Computed values

TaMo$_{3}$N$_{4}$ [P2/m, #10] by r²SCAN => mean distance between the tantalum site and the 6 closest atoms 2.189 Å
KRbH$_{2}$ [P4/mmm, #123] by r²SCAN => theoretical band-gap energy 2.9 eV
Tl2ClI [Amm2] by DFT-LDA => direction-averaged hole mass m$_{h}$ (harmonic mean) 0.295 m0
InGaAlAs$_{3}$ [Cm, #8] by HSE06@PBE => theoretical lowest direct bandgap 1.280 eV